Calculated properties

| compound | space group | method | remark | energy of mixing from AuIn2 and AgIn2 in the Fm-3m structure [meV/atom] |
|---|---|---|---|---|
| AgAu3In8 | Pm-3m | r²SCAN+rVV10 | doubtful: it includes the strain energy of another functional's geometry | 0.892 |